Task: estimate the DFT (r2SCAN) result for Pd (Fm3̄m) (under uniaxial tension along [111], all other stress components relaxed) (remark: a lower, probably false magnetic state was set aside; past the first instability in r2SCAN).
Answer: separation of the neighboring palladium atoms pulled apart most under tensile loading to 22.5% strain 3.163 Å, separation of the neighboring palladium atoms pulled apart most under tensile loading to 25% strain 3.211 Å, separation of the neighboring palladium atoms pulled apart most under tensile loading to 27.5% strain 3.260 Å, separation of the neighboring palladium atoms pulled apart most under tensile loading to 30% strain 3.309 Å, separation of the neighboring palladium atoms pulled apart most under tensile loading to 32.5% strain 3.359 Å and separation of the neighboring palladium atoms pulled apart most under tensile loading to 35% strain 3.408 Å